Computed values

Compound  Symmetry  System  Theory  Remark  Result
ordered Ta₀.₅Nb₀.₅Ge₂  C2/m  (110)-oriented surface, 9.4 Å thin film  r2SCAN+SOC  doubtful: it includes the strain energy of another functional's geometry  surface energy per unit area 1.68 J/m^2
NbNi₂  Cmcm  (110)-oriented surface, 7.7 Å thin film  PBEsol  -  theoretical electronic band gap 0.00 eV